Computed values

* F₆La₃N in Imm2, no. 44: DFT (r2SCAN) density ρ 5.75 g/cc, energy above the lowest-energy combination of other phases 77 meV atom⁻¹, cohesive energy of the solid 6.08 eV atom⁻¹
* BNi in Cmcm, no. 63, without spin polarization: DFT (r2SCAN) density ρ 7.31 g/cc, cohesive energy of the solid 5.67 eV atom⁻¹, DOS at the Fermi level 0.259 per eV per atom [experiment: BNi (CrB type, Cmcm): density 7.13 g/cm³]
* CaMg₂Sb₂ in P3̄m1, no. 164: DFT (r2SCAN) density ρ 3.87 g/cc, energy above the lowest-energy combination of other phases -98 meV atom⁻¹, cohesive energy of the solid 3.01 eV atom⁻¹ [experiment: density 3.95 g/cm³ (Al2CaSi2 type, direct density measurement)]
* GdHg₂NaO₄ in C2/c, no. 15: DFT (r2SCAN) density ρ 8.05 g/cc, energy above the lowest-energy combination of other phases -16 meV atom⁻¹, cohesive energy of the solid 3.90 eV atom⁻¹